First-principles data

| compound | case | theory | remark | rigid-band Fermi level above the CBM of the pristine host at the same electron density [eV] | rigid-band DOS at E_F of the host at the same n-type carrier concentration [per eV per cm³] |
|---|---|---|---|---|---|
| heavily germanium-doped BAs (F-43m, 2.3×10²¹ dopant atoms/cm³ on 6.25% of the boron sites) | periodic dopants in the neutral charge state, lattice vectors of the r2SCAN-relaxed undoped host, spin-orbit effects omitted | TASK on r2SCAN geometries | not checked against measurements | 0.464 | 8.9e+21 |